hexagonal Ti4AlC2Se (space group No. 187) by rSCAN (remark: doubtful: it includes the strain energy of another functional's geometry) => formation energy -1.02 eV/atom
trigonal ZrSi5CGe5 (space group No. 156) by PET-OMat-S (machine-learned potential) => formation energy 0.27 eV/atom
RuRe3 (space group P21/m) by r²SCAN => formation energy 0.06 eV/atom
KAgCl3 (space group R-3c), started as R3c by vdW-DF-C09 => formation energy -1.29 eV/atom
monoclinic CaGeCl4 (space group No. 12) by r2SCAN+rVV10 => formation energy -1.81 eV/atom
orthorhombic Co5Cu2 (space group No. 71) by PET-OMat-S (machine-learned potential) => formation energy 0.10 eV/atom
rhombohedral PtMnPb2O6 (space group No. 148) by HSE06 (remark: doubtful: it includes the strain energy of another functional's geometry) => formation energy -0.95 eV/atom
orthorhombic Pb2CdSnTe4 (space group No. 67) by BEEF-vdW (remark: doubtful: it includes the strain energy of another functional's geometry) => formation energy -0.34 eV/atom
monoclinic MgCuInTe3 (space group No. 8) by LDA => formation energy -0.41 eV/atom
orthorhombic silver aluminum selenide (AgAlSe2) (space group No. 40) by PBEsol => formation energy -0.49 eV/atom
MnAuZn6 (space group P4/mmm), spins ferromagnetic by MS0 (remark: doubtful: it includes the strain energy of another functional's geometry) => formation energy -0.11 eV/atom
BaPb4S5 (space group Immm) by PBEsol => formation energy -0.87 eV/atom
rhombohedral MoCo3Si4 (space group No. 146) by PBEsol => formation energy -0.52 eV/atom
cubic Nb6GaSn (space group No. 200) by PBEsol => formation energy -0.21 eV/atom
orthorhombic Cd2Hg3S3Se2 (space group No. 44) by PBEsol => formation energy -0.34 eV/atom
monoclinic InGaAl2BP5 (space group No. 8) by r²SCAN => formation energy -0.43 eV/atom